Formula & Symmetry & Method & Bulk elastic modulus [GPa] \\
\hline
FeCo$_4$Al & C2/m & r2SCAN & 180 \\